Computed values

At the LDA on r²SCAN+rVV10 geometries level, a short-circuited RhAl(110)/Hf0.5Zr0.5O2(001)/RhAl(110) capacitor with a ferroelectric Pca2_1 film (8 cation planes thick, ordered alloy, CsCl-type RhAl strained to fit the film, abrupt single-domain model, polarization counted from cubic fluorite, polarized from bottom to top, with one O vacancy in the outermost layer at the top interface, one per 79 Å², neutral cell) (remark: not checked against measurements) shows a vacancy formation energy E_f (O2 reference at 0 K, no correction) of 4.40 eV.
According to optB88-vdW//rev-vdW-DF2, AlH2(Me-amd)* → AlH2* + Me-amd* over Rh(111) (Me-amd: N,N'-dimethylacetamidinate) (remark: the same calculation in rev-vdW-DF2 missed its lab check) has an apparent activation energy relative to the gas-phase reactant of -2.91 eV.